Ba3Cu (P4/mmm)
functional: r2SCAN
magnetization M: 0.02 μB/atom

orthorhombic Zr$_6$AuZn$_5$ (Immm, No. 71)
functional: r2SCAN
formation energy: -0.33 eV per atom